- TaCo4Al3 (I4/mmm, #139): PBEsol+DMFT largest lasting moment of a d shell in the paramagnet 0.335 μB, largest instantaneous moment of a d shell 1.389 μB, mass enhancement of the quasiparticles 1.629